First-principles data

Formula & Symmetry & Method & Remark & Result \\
\hline
K₂AgSb & Cmcm & r²SCAN+rVV10 shifted to the HSE06 gap & - & refractive index at 589 nm (along a) 2.87; refractive index at 589 nm (along b) 3.76; refractive index at 589 nm (along c) 3.64 \\
PdCu₆Ge₂ & Immm & r2SCAN & - & interband ε2 (0.5 eV) 79; interband ε2 (0.75 eV) 58; interband ε2 (1 eV) 52; interband ε2 (1.25 eV) 41; interband ε2 (1.5 eV) 21; interband ε2 (2 eV) 14 \\
TlNpBr₅ & C2/c & r²SCAN+rVV10 & - & electron mass (at 2° from c) 9.1 m_e; electron mass (at 2° from the normal to the bc plane) 27 m_e; electron mass (along b) 39 m_e \\
Sr2Au3Al6 & P-62m & r2SCAN & metallic, and in good metals electrons carry most of the heat & bulk over shear modulus 2.09; longitudinal sound speed 4.32 km/s; transverse sound speed 2.34 km/s; mean sound speed 2.61 km/s; Debye temperature 280 K; minimum lattice thermal conductivity 0.65 W/(m K) \\
Co₈Pt₃ & C2/m & r2SCAN & - & magnetisation 1.42 T; spin polarisation at Fermi level -71 % \\
Y2CuAuSn2 & Pm & r2SCAN & - & resistivity times mean free path along worst axis 177 ×10⁻¹⁶ Ω m² \\
Sr₂AlGe₂ & C2/m & r2SCAN & - & reflectance (450 nm) 43 %; reflectance (550 nm) 42 %; reflectance (633 nm) 40 %; reflectance (650 nm) 39 % \\
PrAs₂ & P2₁/c & r²SCAN shifted to the HSE06 gap & - & refractive index at 589 nm (nearly perpendicular to the bc plane) 4.10; refractive index at 589 nm (at 5° from c) 4.14; refractive index at 589 nm (along b) 4.51 \\
Pd₂RhSe₄ & P1̄ & r2SCAN & - & energy of formation -0.36 eV per atom \\
Y12Ni5Al & Immm & r2SCAN & - & mean Bader charge (Y) 1.07 e; mean Bader charge (Ni) -2.07 e; mean Bader charge (Al) -2.48 e \\
La₂NiIr₃Si₄ & P4̄m2 & r2SCAN & - & nearest neighbours (Ir–Si) 2.44 Å; nearest neighbours (Ni–Si) 2.44 Å; nearest neighbours (La–Ir) 3.20 Å \\
BaSrMgS3 & Pnma & r²SCAN+rVV10 shifted to the HSE06 gap & - & refractive index at 589 nm (along a) 2.21; refractive index at 589 nm (along b) 2.22; refractive index at 589 nm (along c) 2.21 \\
Li₅SbS & P4/mmm & r²SCAN shifted to the HSE06 gap & - & computed onset above band gap 1.45 eV; onset of direct absorption at 10 per μm 3.34 eV; direct absorption at 589 nm 0.13 per μm; efficiency of an ideal solar cell 0.5 μm thick by direct absorption 5.1 % \\
La4PdZn & F-43m & r2SCAN & - & electrons per atom (filled shells, Zn 3d) 10; band centre from the Fermi level (filled shells, Zn 3d) -6.94 eV \\
Y2SnCl8 & C2/m & r²SCAN+rVV10 & - & volume 25.6 Å³ per atom \\
Hg₃S₂F₂ & I2₁3 & r2SCAN & - & electrons per atom (filled shells, Hg 5d) 9.9; band centre from the valence band top (filled shells, Hg 5d) -5.13 eV; electrons per atom (filled shells, S 3p) 4.7; band centre from the valence band top (filled shells, S 3p) -2.03 eV; electrons per atom (filled shells, F 2p) 5.8; band centre from the valence band top (filled shells, F 2p) -1.55 eV \\